First-principles data

## CuNb$_4$ (#12)
r2SCAN results
volume: 16.9 Å³/atom

## Mg6TiO8 (Fm-3m), +0.75% uniaxial strain along [001]
rigid-ion Morse (force field) results
volume: 10.4 Å³/atom

## ordered RuAl$_{0.75}$In$_{2.25}$ (#1), -1.2% biaxial strain in the (001) plane
r2SCAN results
volume: 20.7 Å³/atom

## scheelite-type BaO$_4$W (#88), at 3 GPa
PET-OMat-S (machine-learned potential) results
volume: 16.8 Å³/atom